First-principles data

Compound; Space group; Case; Functional; Remark; Result
cesium hexabromotantalate(V); #12; -; vdW-DF-C09; doubtful: it relaxed to a cell whose proportions differ from the given one's by over 8%; hole mass (harmonic mean over directions) 0.733 m_e
LiLu2NbO6; #14; -1.6% (010) biaxial strain; r2SCAN+SOC; doubtful; hole mass (harmonic mean over directions) 3.094 m_e
Cs2HgSe2; #12; -; optPBE-vdW; -; hole mass (harmonic mean over directions) 0.866 m_e
Cs2H2Te; #15; -; r2SCAN; doubtful; hole mass (harmonic mean over directions) 2.413 m_e
Ag3SSe3Ta; #160; -; r2SCAN; -; hole mass (harmonic mean over directions) 0.693 m_e
Hg2Mg3STe4; #160; -; PBEsol; -; "hole mass (harmonic mean over directions) 0.149 m_e; shear modulus (Hill average) 12.92 GPa; Young's modulus (Hill average) 35.01 GPa; elastic constant C11 62.70 GPa; elastic constant C12 31.87 GPa"
SnSiO4; P4122; -; OFR2; doubtful; hole mass (harmonic mean over directions) 3.031 m_e
K2Ga2As3; P21/c; +0.75% uniaxial strain along [100]; GAM; -; hole mass (harmonic mean over directions) 0.402 m_e